Simulation summary

bare W(110) slab, surface W atom (bonded to 10 W, and to O of the adsorbate; 0.2 Å above the adsorbate-free surface's top heavy atom) beside reacted WOCl4 (split into ClOW (on W) and 3 × Cl (on W)), adsorbate coverage of 0.88 per nm² / r²SCAN+rVV10 (remark: other products may be lower) / shortest W-W bond distance 2.69 Å / maximum W–W bond length 3.28 Å / bond length between surface W and adsorbate O 1.97 Å